DFT results

rev-vdW-DF2 gives LaHg2(11-20) surface in P6/mmm, No. 191 (5.0 Å thick film) a WF of 3.89 eV.